With ωB97M-V//r²SCAN+rVV10, we obtain for the reaction O-H* + (O)2Hf(C5H5)(NMe2)* → (O)3Hf(C5H5)* + HNMe2 (later ligand exchange; following O-H* + HfCp(NMe2)3 → O-Hf(C5H5)(NMe2)2* + HNMe2 and then O-H* + O-Hf(C5H5)(NMe2)2* → (O)2Hf(C5H5)(NMe2)* + HNMe2; the grafted Hf is bonded to two O of the surface) on amorphous SiO₂ with 4.1 OH/nm² (in-plane supercell area 1.45 nm²) (remark: not checked against measurements; may be largely strain; one patch of a glass that a learned potential made) a reaction energy to the separated products of 0.15 eV, a reaction energy to the adsorbed products, before desorption of -1.22 eV and an energy cost of desorbing the gaseous product from the surface of 1.37 eV.
With r²SCAN, we obtain for an H atom (neighbours Ga at 1.65 Å (which has 3 O), In at 2.27 Å (5 O); nearest O at 2.57 and 2.78 Å) at an O vacancy holding one H (charge +1; as H on metal; the missing O was bonded to 2 In, 1 Ga and 1 Zn; nearest metals Ga at 1.8 Å, In at 2.2 Å, In at 2.6 Å, Zn at 3.6 Å and Zn at 3.7 Å) in amorphous InGaZnO4 of low density (5.53 g/cm³) (remark: such values missed their lab check, which had only other elements; a learned potential made the glass; includes a lasting rearrangement of the glass) an electric quadrupole coupling constant C_Q of the ²H nucleus of 0.050 MHz and an asymmetry parameter of the nuclear quadrupole interaction of 0.23.